Mg14MnCrO16 in Pmmm / r²SCAN+U / electron effective mass 2.90 m_0
CaMg4In5 in P4/mmm / DFT-r2SCAN / average QTAIM charge of Ca 1.31 e / average QTAIM charge of Mg 1.44 e / average QTAIM charge of In -1.41 e